SG4 run on Ni4Cu2Ag2In3Sn in Imm2 (remark: doubtful: it includes the strain energy of another functional's geometry) finished: energy of mixing from Ni2CuAgIn2 and Ni2CuAgSn2 in the Amm2 structure = -11.80 meV/atom